First-principles data

cubic diamond (Fd-3m) with 1.56% substitution of C by Al (dopant density 2.8×10²¹ cm⁻³), neutral dopants on a regular lattice, r2SCAN cell of the dopant-free crystal, SOC off by HSE06 on r2SCAN geometries (remark: not checked against measurements; unreliable, as the coarse k-mesh may polarize the carriers falsely; its carriers are neither clearly free nor bound) -> conduction band edge spin splitting (minority minus majority) 0.015 eV